Calculated properties

rhombohedral Ni17Ca2 (R-3m, rhombohedral) by DFT (r2SCAN) → magnetisation 0.51 T, spin polarisation at Fermi level -67 %
orthorhombic RhMgNa2F8 (Cmmm, orthorhombic) by DFT (r2SCAN) → magnetisation 0.074 T